Relaxed structures from a DFT study of interstitial Na at the Zn core of the 30° Shockley partial in ZnTe (F-43m)

They can include metastable forms and reference structures, such as a clean host or a free molecule. Learned potentials proposed many of the starting structures, and made any amorphous part.

The defect in the dipole's cell (NaTe288Zn288, charge -2), relaxed in r2SCAN:
577
Lattice="23.1802 -21.2111 1.0321 21.8721 21.2111 -1.1864 0 0 17.2967" pbc="T T T"
Te 11.877 10.11 -0.563
Zn 29.393 11.074 -0.528
Te 29.391 13.699 -0.49
Te 16.931 6.583 -0.39
Te 24.46 6.614 -0.357
Zn 19.428 7.465 -0.356
Zn 26.943 7.516 -0.424
Te 19.415 10.12 -0.381
Te 26.912 10.156 -0.435
Zn 14.384 10.981 -0.446
Zn 21.913 11.011 -0.378
Te 14.414 13.649 -0.429
Zn 24.426 14.566 -0.382
Zn 24.532 3.967 -0.279
Te 21.927 13.662 -0.348
Zn 16.933 14.481 -0.341
Te 24.467 17.21 -0.305
Zn 19.549 18.095 -0.237
Zn 22.231 0.434 -0.084
Zn 14.735 0.344 -0.003
Zn 19.895 -3.097 0.104
Zn 27.411 -3.089 0.137
Te 17.422 -3.984 0.17
Te 32.595 -3.867 0.243
Te 15.005 -7.515 0.356
Zn 32.565 -6.545 0.364
Zn 12.474 -3.078 0.355
Zn 10.017 -6.625 0.592
Te 10.002 -4.02 0.644
Zn 33.215 0.725 0.619
Zn 35.148 -3.081 0.707
Zn 5.097 -3.084 0.813
Te 40.228 -4.07 0.856
Te 42.847 -0.46 0.918
Te 5.185 -0.437 0.932
Zn 2.742 0.465 1.034
Zn 40.399 0.469 1.034
Te 35.516 -0.486 1.114
Te 40.544 3.107 1.192
Zn 5.518 3.981 1.279
Zn 35.631 4.072 1.346
Te 35.672 6.698 1.412
Zn 8.108 7.474 1.483
Te 10.69 2.974 1.567
Te 33.183 3.226 1.59
Zn 30.656 7.593 1.605
Te 30.646 10.215 1.623
Zn 13.173 3.898 1.72
Te 13.153 6.571 1.674
Te 28.199 6.636 1.73
Te 15.653 10.112 1.728
Zn 25.661 11.037 1.734
Zn 28.158 14.587 1.687
Zn 28.272 3.987 1.765
Te 20.703 6.602 1.815
Zn 15.654 7.448 1.759
Zn 23.194 7.49 1.8
Te 23.169 10.138 1.781
Zn 18.159 10.978 1.786
Te 18.19 13.633 1.82
Te 25.664 13.679 1.767
Zn 20.689 14.54 1.824
Te 18.286 3.07 1.875
Te 25.799 3.089 1.888
Zn 20.771 3.952 1.893
Te 20.756 17.192 1.914
Zn 23.258 18.109 1.877
Te 31.099 -0.36 2.006
Zn 11.173 0.303 1.983
Te 23.492 -0.452 2.096
Zn 18.497 0.428 2.091
Zn 25.958 0.445 2.06
Te 16.049 -0.471 2.166
Te 26.155 -18.098 2.288
Zn 21.177 -17.208 2.32
Te 21.166 -3.979 2.275
Te 28.744 -3.947 2.311
Zn 16.165 -3.106 2.336
Zn 23.65 -3.096 2.256
Zn 31.233 -2.983 2.321
Te 21.248 -14.563 2.395
Te 28.754 -14.57 2.405
Zn 23.754 -13.676 2.376
Te 23.774 -11.025 2.397
Zn 18.775 -10.141 2.436
Zn 26.281 -10.144 2.414
Te 18.747 -7.504 2.413
Te 26.273 -7.49 2.374
Zn 21.235 -6.621 2.362
Zn 28.78 -6.604 2.422
Zn 16.289 -13.654 2.484
Te 31.301 -11.062 2.504
Te 16.285 -11.023 2.517
Te 33.821 -7.497 2.549
Zn 13.753 -6.645 2.533
Te 13.714 -4.028 2.485
Zn 33.807 -10.177 2.607
Zn 11.277 -10.143 2.682
Te 11.265 -7.522 2.727
Zn 36.344 -6.681 2.769
Zn 8.811 -3.095 2.849
Te 6.309 -3.994 2.949
Te 36.408 -4.024 2.858
Zn 38.921 -3.131 2.974
Te 8.862 -0.471 3.084
Zn 6.444 0.488 3.086
Zn 44.092 0.459 3.096
Te 39.163 -0.477 3.166
Te 1.494 -0.447 3.185
Zn 36.725 0.492 3.235
Te 6.778 3.115 3.445
Zn 39.337 4.015 3.379
Te 36.853 3.126 3.485
Zn 9.368 3.925 3.639
Zn 34.418 7.572 3.586
Zn 31.925 4.112 3.715
Te 9.353 6.595 3.67
Te 31.919 6.732 3.749
Zn 11.873 7.444 3.815
Te 11.88 10.126 3.76
Zn 29.392 11.078 3.797
Te 29.389 13.703 3.837
Te 14.508 3.049 3.937
Te 16.935 6.591 3.939
Zn 26.94 7.516 3.89
Te 19.421 10.115 3.949
Te 26.911 10.158 3.887
Zn 14.39 10.984 3.884
Zn 21.917 11.011 3.948
Te 14.421 13.648 3.903
Zn 24.43 14.565 3.942
Te 29.507 3.123 3.955
Zn 16.996 3.936 4.019
Zn 24.53 3.974 4.033
Te 24.457 6.619 3.964
Zn 19.433 7.464 3.973
Te 21.932 13.66 3.978
Zn 16.93 14.519 3.975
Te 24.477 17.209 4.018
Zn 29.723 0.482 4.087
Te 22.052 3.081 4.069
Zn 19.519 18.09 4.081
Te 27.257 -0.439 4.225
Zn 22.232 0.439 4.238
Te 12.355 -0.497 4.311
Te 19.769 -0.455 4.265
Zn 14.788 0.424 4.316
Te 24.94 -3.968 4.431
Zn 19.9 -3.097 4.427
Zn 27.438 -3.085 4.44
Te 22.405 -18.104 4.472
Zn 24.924 -17.208 4.458
Te 24.997 -14.557 4.534
Te 22.503 -7.497 4.527
Zn 25 -6.617 4.524
Te 17.431 -3.991 4.498
Te 17.519 -14.557 4.633
Zn 20.014 -13.671 4.567
Zn 27.518 -13.686 4.569
Te 20.025 -11.027 4.592
Te 27.539 -11.026 4.582
Zn 22.522 -10.143 4.558
Te 30.061 -7.488 4.601
Zn 17.488 -6.625 4.578
Te 32.58 -3.89 4.558
Zn 12.456 -3.105 4.637
Zn 30.057 -10.162 4.658
Zn 15.03 -10.149 4.691
Te 15.009 -7.523 4.684
Zn 32.565 -6.571 4.684
Te 12.534 -11.013 4.826
Zn 10.021 -6.642 4.911
Te 10.003 -4.029 4.983
Zn 35.11 -3.13 4.998
Te 40.187 -4.034 5.103
Zn 5.105 -3.084 5.132
Te 5.196 -0.437 5.241
Te 35.382 -0.454 5.34
Te 42.859 -0.465 5.255
Zn 40.407 0.455 5.322
Zn 10.046 0.307 5.406
Zn 2.753 0.468 5.352
Te 40.558 3.1 5.522
Zn 5.535 3.977 5.62
Zn 35.685 4.088 5.665
Te 35.669 6.706 5.735
Zn 33.158 0.735 5.784
Te 10.585 2.969 5.807
Zn 8.118 7.458 5.842
Te 33.177 3.29 5.902
Zn 30.66 7.585 5.921
Te 30.649 10.21 5.942
Te 13.127 6.521 5.998
Zn 28.149 14.584 6.015
Zn 13.136 3.818 6.052
Zn 28.244 4.009 6.101
Te 20.706 6.602 6.142
Te 28.195 6.649 6.053
Zn 15.629 7.425 6.087
Zn 23.194 7.491 6.125
Te 15.643 10.096 6.056
Te 23.169 10.137 6.108
Zn 18.149 10.974 6.106
Zn 25.659 11.034 6.057
Te 18.185 13.634 6.131
Te 25.659 13.673 6.093
Zn 20.688 14.536 6.147
Te 18.293 3.07 6.203
Te 25.786 3.09 6.206
Zn 20.775 3.954 6.217
Te 20.757 17.189 6.222
Zn 23.262 18.106 6.196
Te 23.504 -0.449 6.409
Te 30.956 -0.435 6.353
Zn 18.498 0.427 6.405
Zn 25.976 0.448 6.363
Te 16.051 -0.466 6.481
Te 26.165 -18.097 6.612
Zn 21.185 -17.205 6.647
Te 21.171 -3.976 6.598
Te 28.734 -3.957 6.639
Zn 16.152 -3.105 6.646
Zn 23.656 -3.093 6.575
Te 21.251 -14.561 6.72
Te 28.76 -14.574 6.736
Zn 23.757 -13.674 6.699
Te 23.775 -11.024 6.721
Zn 26.281 -10.146 6.736
Te 18.748 -7.502 6.739
Te 26.271 -7.491 6.698
Zn 21.237 -6.619 6.685
Zn 28.778 -6.617 6.742
Zn 31.25 -3.094 6.673
Zn 16.294 -13.65 6.807
Te 31.304 -11.071 6.839
Te 16.285 -11.021 6.843
Zn 18.776 -10.139 6.76
Zn 13.75 -6.63 6.847
Te 13.698 -4.013 6.801
Zn 33.806 -10.177 6.935
Te 33.822 -7.497 6.876
Zn 11.278 -10.14 7.005
Te 11.265 -7.519 7.054
Zn 36.34 -6.664 7.083
Te 36.395 -3.995 7.172
Zn 8.772 -3.058 7.155
Zn 38.922 -3.127 7.242
Te 6.293 -4.004 7.277
Te 39.098 -0.465 7.443
Zn 6.484 0.4 7.41
Zn 44.111 0.458 7.417
Te 8.875 -0.504 7.545
Te 1.513 -0.449 7.509
Zn 36.651 0.508 7.516
Zn 39.338 4.019 7.69
Te 6.763 3.062 7.782
Te 36.842 3.134 7.817
Zn 34.421 7.573 7.92
Zn 9.355 3.793 7.986
Te 9.363 6.513 8.012
Zn 31.893 4.119 8.085
Te 31.918 6.734 8.073
Zn 11.863 7.43 8.134
Te 11.877 10.114 8.081
Zn 29.393 11.075 8.117
Zn 26.934 7.522 8.219
Te 26.91 10.161 8.212
Zn 14.383 10.99 8.205
Te 14.411 13.662 8.224
Te 29.391 13.699 8.158
Te 14.492 3.011 8.264
Te 29.484 3.128 8.282
Zn 16.971 3.922 8.335
Te 16.931 6.582 8.26
Te 24.455 6.618 8.288
Zn 19.428 7.464 8.296
Te 19.416 10.119 8.273
Zn 21.914 11.01 8.273
Te 21.929 13.66 8.304
Zn 16.93 14.498 8.29
Zn 24.428 14.564 8.268
Te 24.47 17.208 8.347
Te 22.048 3.078 8.393
Zn 24.521 3.974 8.359
Zn 19.54 18.094 8.389
Te 12.339 -0.55 8.507
Zn 22.222 0.434 8.548
Zn 29.669 0.501 8.491
Te 19.758 -0.456 8.585
Te 27.224 -0.449 8.551
Zn 14.735 0.345 8.646
Zn 19.895 -3.098 8.748
Te 22.413 -18.105 8.797
Zn 24.93 -17.208 8.779
Zn 24.995 -6.624 8.85
Te 17.421 -3.985 8.816
Te 24.929 -3.975 8.754
Zn 27.425 -3.097 8.772
Te 24.997 -14.557 8.858
Zn 20.013 -13.672 8.89
Zn 27.514 -13.682 8.891
Te 20.021 -11.029 8.916
Te 27.538 -11.022 8.906
Zn 22.519 -10.147 8.882
Te 22.498 -7.501 8.851
Te 30.057 -7.483 8.928
Zn 17.484 -6.62 8.901
Te 32.582 -3.901 8.909
Te 17.514 -14.556 8.957
Zn 30.054 -10.154 8.978
Zn 15.029 -10.144 9.016
Te 15.003 -7.516 9.004
Zn 32.567 -6.588 9.013
Zn 12.475 -3.079 9.004
Te 12.534 -11.014 9.15
Zn 10.018 -6.626 9.24
Te 10.002 -4.02 9.294
Zn 35.115 -3.113 9.33
Te 40.209 -4.046 9.363
Zn 5.099 -3.084 9.464
Zn 40.406 0.49 9.546
Te 42.844 -0.46 9.563
Te 5.191 -0.437 9.583
Te 35.357 -0.441 9.66
Zn 2.75 0.466 9.687
Te 40.55 3.114 9.841
Zn 5.521 3.98 9.928
Zn 35.673 4.088 10.011
Te 35.664 6.705 10.069
Zn 8.11 7.473 10.131
Te 10.691 2.975 10.215
Te 33.164 3.296 10.243
Zn 33.158 0.738 10.264
Te 13.153 6.573 10.322
Zn 30.653 7.589 10.251
Te 30.646 10.211 10.264
Zn 28.158 14.587 10.336
Zn 13.174 3.899 10.368
Zn 28.227 4.014 10.447
Te 28.189 6.65 10.377
Zn 15.655 7.45 10.408
Te 15.653 10.115 10.374
Te 23.17 10.137 10.432
Zn 18.156 10.991 10.431
Zn 25.662 11.036 10.385
Te 25.665 13.678 10.418
Te 18.287 3.069 10.523
Te 25.772 3.087 10.529
Zn 20.772 3.951 10.544
Te 20.704 6.601 10.466
Zn 23.194 7.489 10.452
Te 18.182 13.652 10.458
Zn 20.688 14.542 10.47
Zn 23.248 18.108 10.521
Zn 11.174 0.304 10.632
Te 20.74 17.195 10.551
Te 23.471 -0.458 10.725
Te 30.931 -0.437 10.685
Zn 18.498 0.426 10.738
Zn 25.929 0.445 10.682
Te 16.049 -0.472 10.813
Te 26.158 -18.097 10.939
Te 21.162 -3.983 10.919
Zn 23.646 -3.101 10.899
Zn 21.186 -17.204 10.967
Te 21.247 -14.561 11.044
Zn 23.755 -13.677 11.025
Te 23.77 -11.028 11.045
Te 26.263 -7.499 11.024
Zn 21.232 -6.625 11.009
Te 28.712 -3.966 10.968
Zn 16.165 -3.107 10.984
Zn 31.218 -3.095 11.004
Te 28.755 -14.571 11.054
Zn 16.29 -13.655 11.137
Zn 26.277 -10.152 11.063
Zn 18.773 -10.143 11.084
Te 18.744 -7.506 11.06
Zn 28.77 -6.628 11.076
Te 13.714 -4.03 11.134
Te 31.303 -11.063 11.153
Te 16.281 -11.025 11.167
Te 33.824 -7.5 11.205
Zn 13.753 -6.647 11.182
Zn 33.811 -10.183 11.256
Zn 11.277 -10.147 11.333
Te 11.265 -7.526 11.374
Zn 36.34 -6.654 11.415
Te 36.388 -3.968 11.521
Zn 38.99 -3.155 11.473
Zn 8.811 -3.096 11.499
Te 6.309 -3.994 11.6
Te 8.864 -0.472 11.735
Te 39.108 -0.423 11.714
Zn 6.446 0.488 11.738
Zn 44.09 0.465 11.737
Te 1.49 -0.447 11.831
Zn 36.582 0.503 11.891
Zn 39.318 4.001 12.027
Te 6.779 3.115 12.095
Te 36.822 3.126 12.159
Zn 9.37 3.925 12.288
Te 9.353 6.594 12.319
Zn 34.41 7.568 12.26
Zn 31.883 4.124 12.448
Te 31.905 6.739 12.396
Te 11.88 10.125 12.412
Zn 29.392 11.076 12.443
Zn 11.874 7.442 12.465
Te 26.912 10.156 12.538
Zn 14.388 10.984 12.528
Te 14.415 13.655 12.541
Te 29.39 13.701 12.483
Te 14.51 3.05 12.585
Te 29.468 3.123 12.601
Te 16.937 6.591 12.587
Te 24.457 6.615 12.615
Zn 19.434 7.469 12.623
Zn 26.939 7.515 12.555
Te 19.419 10.123 12.595
Zn 21.916 11.013 12.597
Te 21.929 13.664 12.626
Zn 16.921 14.519 12.616
Zn 24.428 14.566 12.591
Te 22.052 3.077 12.72
Zn 16.999 3.935 12.669
Zn 24.529 3.969 12.697
Te 24.467 17.21 12.665
Zn 19.523 18.101 12.724
Zn 29.601 0.492 12.798
Te 19.768 -0.458 12.912
Te 27.164 -0.456 12.858
Zn 22.231 0.434 12.885
Te 12.357 -0.496 12.96
Zn 14.791 0.423 12.965
Te 22.403 -18.102 13.122
Zn 24.924 -17.21 13.107
Te 17.43 -3.993 13.145
Te 24.917 -3.982 13.08
Zn 19.899 -3.1 13.075
Zn 27.41 -3.097 13.107
Te 24.994 -14.561 13.183
Zn 20.005 -13.679 13.216
Zn 27.515 -13.693 13.218
Te 20.016 -11.035 13.241
Te 27.532 -11.035 13.232
Zn 22.514 -10.153 13.207
Te 22.491 -7.506 13.176
Zn 17.486 -6.628 13.227
Zn 24.987 -6.63 13.176
Te 32.51 -3.937 13.238
Te 17.508 -14.569 13.285
Zn 15.028 -10.153 13.344
Zn 30.05 -10.178 13.309
Te 15.007 -7.527 13.334
Te 30.044 -7.508 13.256
Zn 32.552 -6.617 13.345
Zn 12.457 -3.105 13.286
Te 12.531 -11.017 13.478
Zn 10.022 -6.643 13.56
Te 10.004 -4.03 13.631
Te 40.173 -4.015 13.742
Zn 34.957 -3.054 13.675
Zn 5.098 -3.086 13.78
Na 37.683 -1.937 13.846
Te 42.838 -0.457 13.884
Te 5.192 -0.438 13.889
Zn 40.381 0.452 13.95
Te 35.15 -0.355 14
Zn 2.748 0.466 14
Zn 10.049 0.306 14.056
Te 40.538 3.092 14.171
Zn 5.534 3.975 14.269
Zn 35.59 4.061 14.36
Te 35.659 6.688 14.396
Te 10.586 2.969 14.456
Te 33.122 3.243 14.545
Zn 8.117 7.455 14.492
Te 13.127 6.521 14.647
Zn 30.654 7.59 14.581
Te 30.646 10.214 14.589
Zn 13.137 3.817 14.7
Te 28.196 6.636 14.707
Zn 15.629 7.425 14.733
Te 15.643 10.097 14.698
Zn 25.66 11.033 14.709
Te 25.658 13.673 14.741
Zn 28.149 14.581 14.663
Zn 28.264 3.989 14.805
Te 20.708 6.601 14.79
Zn 23.198 7.488 14.777
Te 23.169 10.136 14.756
Zn 18.147 10.984 14.751
Te 18.177 13.648 14.776
Zn 20.684 14.541 14.794
Zn 23.251 18.108 14.844
Te 30.813 -0.463 14.924
Te 18.296 3.069 14.853
Te 25.792 3.085 14.864
Zn 20.779 3.951 14.871
Te 20.741 17.195 14.873
Zn 25.956 0.441 15.036
Te 16.055 -0.466 15.13
Te 23.486 -0.455 15.064
Zn 18.504 0.425 15.057
Te 21.163 -3.982 15.248
Zn 23.647 -3.099 15.23
Te 26.164 -18.098 15.261
Zn 21.169 -17.212 15.295
Zn 23.748 -13.683 15.348
Te 26.254 -7.508 15.348
Zn 21.231 -6.625 15.336
Te 28.689 -3.987 15.297
Zn 16.154 -3.105 15.295
Zn 31.174 -3.055 15.341
Te 21.241 -14.568 15.368
Te 28.759 -14.576 15.386
Te 23.765 -11.034 15.37
Zn 26.271 -10.159 15.386
Zn 18.77 -10.146 15.411
Te 18.743 -7.508 15.388
Zn 28.757 -6.636 15.399
Te 13.7 -4.012 15.449
Zn 16.278 -13.664 15.464
Te 31.303 -11.075 15.49
Te 16.281 -11.032 15.493
Te 33.82 -7.503 15.535
Zn 13.75 -6.629 15.497
Zn 33.806 -10.182 15.59
Zn 33.051 0.772 15.569
Zn 11.277 -10.139 15.658
Te 11.265 -7.518 15.703
Zn 36.34 -6.677 15.728
Te 36.395 -4.002 15.827
Zn 8.771 -3.059 15.802
Te 6.29 -4.005 15.923
Zn 39.014 -3.205 16.057
Te 39.14 -0.477 16.127
Zn 6.481 0.399 16.057
Zn 44.091 0.461 16.06
Te 8.873 -0.505 16.192
Te 1.496 -0.447 16.152
Zn 36.609 0.42 16.19
Zn 39.29 3.991 16.344
Te 6.762 3.061 16.431
Te 36.815 3.08 16.463
Zn 9.354 3.791 16.635
Zn 34.411 7.576 16.574
Te 9.362 6.511 16.661
Te 31.909 6.759 16.729
Zn 31.969 4.144 16.753
Zn 11.862 7.428 16.784
Te 14.492 3.011 16.912
Te 29.541 3.087 16.933
Te 22.055 3.077 17.046
Zn 16.971 3.923 16.983
Te 12.339 -0.55 17.154
Te 19.764 -0.455 17.24
Te 27.204 -0.45 17.219
Zn 29.688 0.41 17.152
Te 22.405 -18.104 17.443
Zn 24.924 -17.209 17.426
Te 24.919 -3.981 17.408
Te 24.994 -14.558 17.506
Zn 20.002 -13.683 17.54
Zn 27.513 -13.681 17.539
Zn 22.514 -10.153 17.532
Te 22.492 -7.507 17.501
Zn 24.989 -6.628 17.501
Te 17.508 -14.577 17.607
Te 20.017 -11.038 17.566
Te 27.538 -11.022 17.554
Zn 30.055 -10.148 17.627
Te 30.062 -7.479 17.575
Zn 17.485 -6.619 17.551
Zn 15.03 -10.142 17.665
Te 12.536 -11.009 17.8
